Computed values

## Fe₃F₈·2H₂O (P1̄)
r2SCAN+U results
rms displacement of Fe along the a axis at 298 K: 0.086 Å
b-axis RMS displacement of Fe at 298 K: 0.086 Å
root-mean-square displacement of iron along the c axis at 298 K: 0.089 Å
rms displacement of O along the a axis at 298 K: 0.132 Å
b-axis RMS displacement of O at 298 K: 0.132 Å
root-mean-square displacement of oxygen along the c axis at 298 K: 0.137 Å

## Er₂S₃ (Pnma)
r²SCAN results
rms displacement of Er along the a axis at 298 K: 0.076 Å
b-axis RMS displacement of Er at 298 K: 0.071 Å
root-mean-square displacement of erbium along the c axis at 298 K: 0.086 Å
rms displacement of S along the a axis at 298 K: 0.078 Å
b-axis RMS displacement of S at 298 K: 0.079 Å
root-mean-square displacement of sulfur along the c axis at 298 K: 0.083 Å

## La₂CoInO₆ (P2₁/c)
r2SCAN+U results
rms displacement of In along the a axis at 298 K: 0.060 Å
b-axis RMS displacement of In at 298 K: 0.060 Å
root-mean-square displacement of indium along the c axis at 298 K: 0.062 Å
rms displacement of O along the a axis at 298 K: 0.081 Å
b-axis RMS displacement of O at 298 K: 0.086 Å
root-mean-square displacement of oxygen along the c axis at 298 K: 0.082 Å

## Ge(TeO₃)₂ (P2₁/c)
r²SCAN results
rms displacement of O along the a axis at 298 K: 0.096 Å
b-axis RMS displacement of O at 298 K: 0.103 Å
root-mean-square displacement of oxygen along the c axis at 298 K: 0.104 Å

## YBS3 (P21/c)
r²SCAN results
rms displacement of S along the a axis at 298 K: 0.098 Å
b-axis RMS displacement of S at 298 K: 0.096 Å
root-mean-square displacement of sulfur along the c axis at 298 K: 0.095 Å

## Zn(BF₄)₂ (C2/c)
r2SCAN+rVV10 results
rms displacement of Zn along the a axis at 298 K: 0.167 Å
b-axis RMS displacement of Zn at 298 K: 0.171 Å
root-mean-square displacement of zinc along the c axis at 298 K: 0.116 Å
rms displacement of B along the a axis at 298 K: 0.142 Å
b-axis RMS displacement of B at 298 K: 0.169 Å
root-mean-square displacement of boron along the c axis at 298 K: 0.128 Å

## Ba₂Fe₃O₈ (P1̄)
r2SCAN+U results
rms displacement of Ba along the a axis at 298 K: 0.093 Å
b-axis RMS displacement of Ba at 298 K: 0.088 Å
root-mean-square displacement of barium along the c axis at 298 K: 0.099 Å
rms displacement of Fe along the a axis at 298 K: 0.078 Å
b-axis RMS displacement of Fe at 298 K: 0.081 Å
root-mean-square displacement of iron along the c axis at 298 K: 0.080 Å

## alpha-NaAlO₂
r²SCAN results
root-mean-square displacement of sodium along the c axis at 298 K: 0.076 Å
square root of the mean-square displacement (MSD) of Na along an axis normal to c at 298 K: 0.084 Å
root-mean-square displacement of aluminum along the c axis at 298 K: 0.061 Å
square root of the mean-square displacement (MSD) of Al along an axis normal to c at 298 K: 0.055 Å
root-mean-square displacement of oxygen along the c axis at 298 K: 0.064 Å
square root of the mean-square displacement (MSD) of O along an axis normal to c at 298 K: 0.061 Å

## Sr₂ZnScO₅ (Cmc2₁)
r²SCAN results
rms displacement of Sc along the a axis at 298 K: 0.084 Å
b-axis RMS displacement of Sc at 298 K: 0.077 Å
root-mean-square displacement of scandium along the c axis at 298 K: 0.075 Å
rms displacement of O along the a axis at 298 K: 0.083 Å
b-axis RMS displacement of O at 298 K: 0.086 Å
root-mean-square displacement of oxygen along the c axis at 298 K: 0.096 Å

## Zn₃ScAlO₆ (R3m)
r²SCAN results
root-mean-square displacement of oxygen along the c axis at 298 K: 0.072 Å
square root of the mean-square displacement (MSD) of O along an axis normal to c at 298 K: 0.075 Å

## Mg₂Ni₂Ta₂O₉ (P3̄c1)
r2SCAN+U results
root-mean-square displacement of oxygen along the c axis at 298 K: 0.075 Å
square root of the mean-square displacement (MSD) of O along an axis normal to c at 298 K: 0.070 Å

## Hf2Ge (I4/mcm)
r²SCAN results
root-mean-square displacement of hafnium along the c axis at 298 K: 0.062 Å
square root of the mean-square displacement (MSD) of Hf along an axis normal to c at 298 K: 0.059 Å
root-mean-square displacement of germanium along the c axis at 298 K: 0.059 Å
square root of the mean-square displacement (MSD) of Ge along an axis normal to c at 298 K: 0.063 Å